Computed values

| compound | space group | theory | formation energy [eV/atom] |
|---|---|---|---|
| Cs2Ti2Te3Se | P1 | HSE06 | -1.18 |